Computed values

According to GLLB-SC, w-AlN has a hole conductivity effective mass (directional harmonic mean) of 0.710 m_0.
According to PBEsol, 3C-SiC in F-43m (-2.4% uniaxial strain along [110]) has a hole conductivity effective mass (directional harmonic mean) of 0.505 m_0, a shear modulus (VRH average) of 189.7 GPa, a polycrystalline Young's modulus (Hill) of 449.1 GPa, a strain energy Es of 9.089 meV/atom and a uniaxial stress (tension positive) of -11.70 GPa. In the lab, unstrained SiC (3C, F-43m) shows a hole mass of 0.45 m_e. In the lab, unstrained SiC (F-43m) shows a Young's modulus of 414 GPa (polycrystal, chemically vapor-deposited). In the lab, unstrained SiC (β, F-43m) shows a shear modulus of 186 GPa.
According to PBE, rock-salt CaS in Fm-3m (+0.75% biaxial strain in the (001) plane) has a hole conductivity effective mass (directional harmonic mean) of 0.506 m_0, a strain energy Es of 1.117 meV/atom and a mean in-plane normal stress in the tension-positive convention of 0.991 GPa.
According to PBE, cassiterite (SnO2) (pressure: 3 GPa) has a hole conductivity effective mass (directional harmonic mean) of 1.417 m_0.
At the PBE+D2 level, w-BN (+0.8% biaxial strain parallel to (11-20)) shows a hole conductivity effective mass (directional harmonic mean) of 0.694 m_0.
According to rSCAN, TiSiC2 in P-4m2 (-2% biaxial strain parallel to (110)) has a hole conductivity effective mass (directional harmonic mean) of 1.216 m_0, a strain energy Es of 6.749 meV/atom and a mean in-plane normal stress in the tension-positive convention of -4.632 GPa.
At the GLLB-SC level, ZnCa2N2 in I4/mmm (+1.6% (001) biaxial strain, out-of-plane dimension fixed) shows a hole conductivity effective mass (directional harmonic mean) of 0.780 m_0.
According to r2SCAN, Ca3NSb in Pm-3m (-2% biaxial strain in the (111) plane) has a hole conductivity effective mass (directional harmonic mean) of 0.201 m_0, a strain energy Es of 8.676 meV/atom and a mean in-plane normal stress in the tension-positive convention of -3.165 GPa.